DFT results

linear response in r2SCAN predicts that Be6Rh (P-6m2) has an electron-phonon coupling λ of 0.35.
r2SCAN meta-GGA gives AlHgLi2 (F-43m) a net magnetic moment of 0.00 μB/atom.